Simulation summary

## Au substituting for Si at the Σ13 (510)[001] symmetric tilt grain boundary in diamond-cubic Si, most stable site, charge 0, one solute atom per 1.51 nm²
r2SCAN results
minimum Au-Si distance from the solute: 2.46 angstrom
Q_Bader(Au solute): -0.94 e
Hirshfeld-projected local moment on the Au impurity atom: 0.14 μB
Voronoi volume of the Au solute: 23.6 Å3